DFT results

## bare Ir(111), F atom (bonded to Mo, and to Ir of the surface; one of 3 alike) of intact adsorbed MoF6, coverage 0.98 per nm²
r2SCAN ΔSCF on r2SCAN+rVV10 geometries results
remark: not checked against measurements; partly dissociated, with a bond stretched by over 18%
ΔBE(F 1s) vs. F bonded to Mo in MoF<sub>6</sub>(g) (adsorbate-free surface work function Φ added): -4.61 eV
ΔBE_initial(F 1s) vs. F bonded to Mo in MoF<sub>6</sub>(g), with Φ of the adsorbate-free surface added: -1.77 eV
core-hole screening part of the F 1s CLS relative to F bonded to Mo in an isolated MoF<sub>6</sub> molecule, with the pre-adsorption surface work function added to the binding energy: -2.84 eV

## clean RuAl(110) surface, S atom (bonded to H and C, and to 2 Ru of the surface) of intact adsorbed MeSH, 1.00 nm⁻² coverage
r2SCAN ΔSCF on r2SCAN+rVV10 geometries results
remark: its lab check passed, but had no case like this; at best metastable, as a reacted form is lower
binding energy E<sub>b</sub> of the sulfur 2p3/2 level with respect to the Fermi energy after calibration to one experimental line: 164.23 eV

## amorphous In2O3, O atom (bonded to 4 In at 2.17 to 2.36 Å), defect-free, quenched sample 4
r2SCAN with semicore states results
remark: such values missed their lab check; a learned potential made the glass
¹⁷O C_Q: 2.66 MHz

## gas-phase reaction CH3CH2CH2CH2CH3 → CH3CH2CH2CHCH2 + H2
CCSD(T)//PBE0-D3(BJ) results
remark: not checked against measurements
heat of reaction, ΔH, at 298 K: 127.0 kJ/mol